{"compound": "VN", "space_group": "P-6m2", "system": "Cd migration by the interstitial mechanism", "method": "r²SCAN", "Bader charge of Cd (at the transition state) [e]": 0.78, "magnetic moment of Cd (at the transition state) [μB]": 0.01, "relaxation volume (at the transition state) [Å³]": 27.4, "shortest Cd-N distance (at the transition state) [Å]": 1.94, "shortest Cd-V distance (at the transition state) [Å]": 2.20}
{"compound": "molybdenum monocarbide", "space_group": "P-6m2, No. 187", "system": "substitutional Cd on the Mo site", "method": "r²SCAN", "Bader charge of Cd [e]": 0.68, "magnetic moment of Cd [μB]": 0, "relaxation volume [Å³]": 4.6, "shortest Cd-C distance [Å]": 2.36, "shortest Cd-Mo distance [Å]": 2.79}